## LaAlTa2O8 in Cm, No. 8, neutral O vacancy (site 4 of 8), periodic cell with 48 atoms
DFT-PBEsol results
net spin magnetisation per cell: 2 Bohr magnetons
maximum atom-resolved spin moment: 0.320 Bohr magnetons

## MgZnO2 in P2/m, No. 10, N dopant on an O site (next to 4 Mg and 2 Zn), sublattice concentration 1/16
r²SCAN+D3(BJ) results
net spin magnetisation per cell: 1 Bohr magnetons
maximum atom-resolved spin moment: 0.474 Bohr magnetons